## O3≡Si• dangling bond near the SiO2/Si0.75Ge0.25(001) interface, with the Si0.75Ge0.25 pseudomorphically strained to Si, 3.6 Å into the amorphous SiO2 from interface 2, total charge 0, reaction: Si-H + NH3 → Si-NH2 + H2
r²SCAN+rVV10 results
remark: one path at one site in one model; the products have a lower arrangement; not checked against measurements
energy of the final configuration relative to an isolated uncharged passivated centre and one NH3 molecule in vacuum: -0.54 eV